Computed values

With DFT-r2SCAN, we obtain for TaPdCu4 [F-43m, cubic] a density of states N(E) averaged over approximately E_F ± 0.4 eV of 0.448 states/eV per atom.
With DFT-HSE06, we obtain for Ag substituting for W in β-WB [Cmcm] (1 in 14) a density of states N(E) averaged over approximately E_F ± 0.4 eV of 0.290 states/eV per atom.
Calculations on a neutral Ni vacancy (13-fold site) in Ni7Cu2 [P-62m] (27-atom cell) with SOGGA yield a density of states N(E) averaged over approximately E_F ± 0.4 eV of 1.506 states/eV per atom, a degree of spin polarisation around E_F of -57.75 %, a cell spin magnetic moment of 10.85 Bohr magnetons and a max. atomic spin moment m_s of 0.673 Bohr magnetons.
Calculations on a Pd-for-Ir substitution (Pd_Ir) (site 1 of 3) in Ru5Ir3AgCu [P3m1, trigonal] (16.7% Pd substitution) with DFT-PBEsol yield a density of states N(E) averaged over approximately E_F ± 0.4 eV of 1.052 states/eV per atom, a degree of spin polarisation around E_F of 0.29 %, a cell spin magnetic moment of 0.883 Bohr magnetons and a max. atomic spin moment m_s of 0.418 Bohr magnetons.
With TM, we obtain for Ta2PdS6 [C2/m, monoclinic] a density of states N(E) averaged over approximately E_F ± 0.4 eV of 0.127 states/eV per atom.
Calculations on Ca2Zn3Ga4Al [P-4m2, tetragonal] with vdW-DF3-opt2 (remark: doubtful) yield a density of states N(E) averaged over approximately E_F ± 0.4 eV of 0.306 states/eV per atom.
With OFR2, we obtain for Hf4ZrS8Te2 [P3m1, trigonal] a density of states N(E) averaged over approximately E_F ± 0.4 eV of 0.228 states/eV per atom.
With DFT (LDA), we obtain for a Se-for-Te substitution (Se_Te) (site 4 of 6) in Ge3Bi2Te6 [Cm, monoclinic] (1/18 substitution) a density of states N(E) averaged over approximately E_F ± 0.4 eV of 0.220 states/eV per atom.
Calculations on a Zn-for-Al substitution (Zn_Al) (next to 10 Al) in LaMnAl11 [P-1, triclinic] (1/22 substitution) with DFT-PBEsol yield a density of states N(E) averaged over approximately E_F ± 0.4 eV of 0.464 states/eV per atom.
Calculations on a neutral vacant Ta site (Va_Ta) (site 2 of 2) in HfTaNbN3 [P3m1, trigonal] (48 atoms per supercell) with DFT-r2SCAN yield a density of states N(E) averaged over approximately E_F ± 0.4 eV of 0.273 states/eV per atom.
With HSEsol, we obtain for Ta substituting for W (site 2 of 3) in W3MoCrN5 [P3m1] (1 in 12) (remark: doubtful: the cells may differ in a second way, such as a distortion that only some of them made, so their differences needn't come from the stated change) a density of states N(E) averaged over approximately E_F ± 0.4 eV of 0.442 states/eV per atom.
With DFT-PBEsol, we obtain for Zr substituting for Hf in Hf2MoPt [Fm-3m] (25% Zr) a density of states N(E) averaged over approximately E_F ± 0.4 eV of 0.441 states/eV per atom.
Calculations on Y2CrPt3Si4 [P-4m2, tetragonal] with r2SCAN+rVV10 yield a density of states N(E) averaged over approximately E_F ± 0.4 eV of 0.340 states/eV per atom, a degree of spin polarisation around E_F of -1.64 % and a max. atomic spin moment m_s of 2.841 Bohr magnetons.
With HSEsol, we obtain for In6N2AsPSb2 [Cm, monoclinic] a density of states N(E) averaged over approximately E_F ± 0.4 eV of 0.131 states/eV per atom and an alloy formation enthalpy from the P3m1 parent compounds In3NAsSb and In3NPSb of 0.374 meV/atom.
Calculations on a Co-for-Ir substitution (Co_Ir) in NbRuIr2 [P4/mmm, tetragonal] (1/16 substitution) with DFT-r2SCAN yield a density of states N(E) averaged over approximately E_F ± 0.4 eV of 0.680 states/eV per atom.
With r2SCAN+D3(BJ)-ATM, we obtain for Sc5ZrSb6 [C2/m, monoclinic] a density of states N(E) averaged over approximately E_F ± 0.4 eV of 0.284 states/eV per atom.
With DFT-HSE06, we obtain for Ir5Sn7 [I4mm] a density of states N(E) averaged over approximately E_F ± 0.4 eV of 0.285 states/eV per atom.
Calculations on Ta4Cr7Mo [P2/m, monoclinic] (far configuration) with DFT-r2SCAN yield a density of states N(E) averaged over approximately E_F ± 0.4 eV of 0.956 states/eV per atom and an E(pair) − E(isolated defects) of -0.007 eV.
With DFT-PBEsol, we obtain for an In-for-Zn substitution (In_Zn) in Mg5ZnGa2 [P6_3/mmc, hexagonal] (1/6 substitution) (remark: doubtful) a density of states N(E) averaged over approximately E_F ± 0.4 eV of 0.284 states/eV per atom.
With LAK, we obtain for ZrTi3Sb2P2 [P3m1] a density of states N(E) averaged over approximately E_F ± 0.4 eV of 0.401 states/eV per atom.
Calculations on La2Pd5Zn2 [P4/mmm, tetragonal] with DFT-HSE06 yield a density of states N(E) averaged over approximately E_F ± 0.4 eV of 0.389 states/eV per atom.
With rVV10, we obtain for WOBr2I2 [C2/m] a density of states N(E) averaged over approximately E_F ± 0.4 eV of 0.303 states/eV per atom.
Calculations on Ba3Sr3Sn2PbGe3 [C2, monoclinic] with optB86b-vdW yield a density of states N(E) averaged over approximately E_F ± 0.4 eV of 0.443 states/eV per atom.
With DFT-r2SCAN, we obtain for a neutral C interstitial in Ag2In6Sn [Cm] (27-atom cell) a density of states N(E) averaged over approximately E_F ± 0.4 eV of 0.387 states/eV per atom.